Calculated properties

CuAuAgIn (space group F-43m) by BLYP -> near-Fermi-level density of states (DOS, window half-width ≈ 0.2 eV) 0.302 states/eV per atom, average Fermi velocity 11.97 10⁵ m/s
Pd2Co3Pt2Ni (space group I-4m2), +1.5% biaxial strain in the (100) plane by DFT (r2SCAN) (remark: doubtful: the cells may differ in a second way, such as a distortion that only some of them made, so their differences needn't come from the stated change) -> near-Fermi-level density of states (DOS, window half-width ≈ 0.2 eV) 0.903 states/eV per atom
TiCrAs (space group P-62m) by hybrid DFT (HSE06) -> near-Fermi-level density of states (DOS, window half-width ≈ 0.2 eV) 0.276 states/eV per atom
PbTe (space group Pm-3m), at 3 GPa by r2SCAN+SOC -> near-Fermi-level density of states (DOS, window half-width ≈ 0.2 eV) 0.660 states/eV per atom, average Fermi velocity 5.710 10⁵ m/s
zirconium ditelluride (ZrTe2) (space group R-3m) by rev-vdW-DF2 -> near-Fermi-level density of states (DOS, window half-width ≈ 0.2 eV) 0.327 states/eV per atom, average Fermi velocity 5.020 10⁵ m/s, G_H 12.31 GPa, VRH-averaged elastic modulus E 31.84 GPa, elastic stiffness coefficient c11 66.26 GPa, elastic stiffness coefficient c12 14.75 GPa
Ga2PAs (space group P4/mmm) by DFT (r2SCAN) -> near-Fermi-level density of states (DOS, window half-width ≈ 0.2 eV) 0.470 states/eV per atom, average Fermi velocity 7.553 10⁵ m/s
Hf2IrSi2 (space group C2/m) by TM -> near-Fermi-level density of states (DOS, window half-width ≈ 0.2 eV) 0.461 states/eV per atom
BaCu2InSe3S (space group Cm), [010] axis strained uniaxially by -4.5% by DFT (r2SCAN) -> near-Fermi-level density of states (DOS, window half-width ≈ 0.2 eV) 0.417 states/eV per atom, E_strain 10.60 meV atom⁻¹, stress along the uniaxial loading direction (positive for tension) -2.904 GPa